First-principles data

Compound & Space group & Theory & Formation energy per atom [eV atom⁻¹] \\
\hline
cubic TiSiO$_{4}$ & F-43m, cubic & LDA & -3.10 \\
trigonal LaMnNbO$_{6}$ & P312, trigonal & r2SCAN & -2.93 \\